DFT results

Q: What does GGA-PBEsol give for a neutral Pd(Co) center in La2CoPdC (P4/mmm) (vs. pure elements, 30 atoms/cell)?
A: The formation enthalpy is -0.1 eV.

Task: estimate the r2SCAN+SOC result for BaSiSe3 (C2/m) (remark: doubtful).
Answer: reciprocal of the direction-averaged inverse hole effective mass 1.332 mₑ

Task: estimate the HSE12 result for Li10ZnAgCu2 (C2).
Answer: volume per atom 16 Å^3/atom

Q: What does r²SCAN give for the (110) surface of Hf2MoPd (P4/mmm) (7.0 Å film)?
A: The mean NN distance is 2.790 Å, the film thickness measured between the outermost atomic centers is 4.608 Å and the shortest interatomic distance is 2.772 Å.

Q: What does r2SCAN+rVV10 give for a P(Se) center (site 2 of 3) in ordered PtSe1.2Te0.8 (P-1) (1 out of 12) (remark: doubtful: it includes the strain energy of another functional's geometry)?
A: The substitution energy E_sub is 0.3 eV.

Task: estimate the r²SCAN result for LiSi2As3 (Imm2).
Answer: B0 57 GPa

Task: estimate the SevenNet-0 (machine-learned potential) result for Au3Ag5 (I-4m2) (remark: without LO-TO splitting).
Answer: maximum zone-center phonon frequency (no LO-TO splitting) 133 cm⁻¹

Task: estimate the vdW-DF3-opt2 result for the (100) surface of La3Ni2N3P2 (I4/mmm) (5.7 Å film).
Answer: N(E) within ~0.2 eV of EF 0.558 states/eV per atom

Q: What does r²SCAN give for a neutral V(Ge) center in RhAl6Ge2 (P31m) (54-atom supercell)?
A: The average outward displacement of the defect's nearest neighbors is -0.266 Å and the maximum host-atom displacement is 0.378 Å.

Q: What does GGA-PBEsol give for a (001) slab of Co8In (I4/mmm) (7.1 Å thick)?
A: The net magnetic moment μ is 1.4 μ_B/atom.

Task: estimate the HSE12s result for NaRhS2 (P-3m1).
Answer: elastic modulus C44 30.55 GPa, Poisson's ratio (Voigt–Reuss–Hill average) 0.269, longitudinal acoustic velocity (polycrystalline average) 5.475 km s⁻¹, isotropic aggregate VS 3.080 km s⁻¹ and Debye temperature derived from elastic moduli 392.2 K

Task: estimate the r²SCAN result for a Zn(Cu) center in YCuF6 (R-3) (1 out of 4).
Answer: substitution energy E_sub -0.5 eV

Q: What does r2SCAN+rVV10 give for a Co(Ni) center in Mg3Ni4P4 (C2/m) (1 out of 12)?
A: The N(E) within ~0.4 eV of EF is 0.403 states/eV per atom.

Q: What does MS-PBEl give for a neutral V(Ta) center (site 2 of 5) in ordered Ta1.25Nb0.75C (Cm) (36-atom supercell)?
A: The N(E) within ~0.4 eV of EF is 0.440 states/eV per atom.

Task: estimate the PET-OMat-S (machine-learned potential) result for a Mo(Pt) center in L12 PtNi3 (Pm-3m) (1 out of 8).
Answer: substitution energy E_sub 0.2 eV

Q: What does HSE give for a Si(As) center (site 3 of 4) in ordered AlAs0.75Sb0.25 (Cm) (1 out of 12) (remark: doubtful: the cell isn't fully relaxed)?
A: The substitution energy E_sub is 2.3 eV.

Q: What does rev-vdW-DF2 give for a Ba(Sr) center in SrBi2O4 (C2/m) (1 out of 4) (remark: doubtful: it includes the strain energy of another functional's geometry)?
A: The substitution energy E_sub is 0.2 eV.

Q: What does r²SCAN give for HfTaZr (P3m1) (remark: doubtful)?
A: The N(E) within ~0.4 eV of EF is 0.956 states/eV per atom.

Q: What does MACE-MPA-0 (machine-learned potential) give for strontium orthostannate (Fddd)?
A: The volume per atom is 18 Å^3/atom.

Q: What does r²SCAN give for a (11-20) slab of SrHgO2 (R-3m) (11.5 Å thick)?
A: The valence band maximum below the vacuum level is 4.6 eV.

Q: What does r2SCAN+rVV10 give for a Pb(Sn) center (next to 4 S and 2 Se) in a sheet of HfSn2S3Se3 (with 25% lead)?
A: The valence band maximum below the vacuum level is 6.4 eV.

Q: What does HSEsol+SOC give for a (10-10) slab of Mg6In2Ga (P-62m) (6.9 Å thick) (remark: doubtful: it includes the strain energy of another functional's geometry)?
A: The surface energy γ is 0.7 J/m^2.

Q: What does GGA-PBEsol give for a Co(Ag) center (site 1 of 2) in Ag2HgGeTe4 (I-4) (1 out of 8)?
A: The substitution energy E_sub is 0.7 eV.

Task: estimate the TPSS result for a Te(I) center in bismuth selenoiodide (Pnma) (1 out of 8) (remark: doubtful: it includes the strain energy of another functional's geometry).
Answer: substitution energy E_sub 1.5 eV

Task: estimate the MACE-MPA-0 (machine-learned potential) result for a neutral V(Mg) center (site 2 of 2) in Ca2Mg5As3N2 (I4/mmm) (vs. pure elements, 24 atoms/cell).
Answer: formation enthalpy 3.3 eV

Task: estimate the BLYP result for MnPt4Ni5 (P4/m).
Answer: N(E) within ~0.4 eV of EF 1.284 states/eV per atom, spin polarization near EF -22.06 % and maximum site-projected spin moment 3.257 μB

Q: What does GGA-PBEsol give for Zr2CoSi (Pmc21) (remark: without LO-TO splitting)?
A: The maximum zone-center phonon frequency (no LO-TO splitting) is 368 cm⁻¹.

Q: What does HISS give for a (10-11) slab of ScTi3In3 (P6_3/m) (7.8 Å thick)?
A: The calculated band gap is 0.0 eV.

Task: estimate the r²SCAN result for a Rh(Si) center in davemaoite (calcium metasilicate) (Pm-3m) (1 out of 8).
Answer: M_tot per cell 1 μB and maximum site-projected spin moment 0.441 μB

Q: What does TASK give for a (001) slab of aluminum niobate (P2/c) (12.2 Å thick)?
A: The electron affinity is 3.0 eV.

Task: estimate the MS1 result for a sheet of InCrS3 (Cmc21) (1 layer) (remark: doubtful: it includes the strain energy of another functional's geometry).
Answer: ΔEf -0.7 eV per atom

Task: estimate the SOGGA result for a Li(Ag) center (13-fold site) in Pd2Ag7 (P-62m) (1 out of 21) (remark: doubtful: it includes the strain energy of another functional's geometry).
Answer: substitution energy E_sub -0.5 eV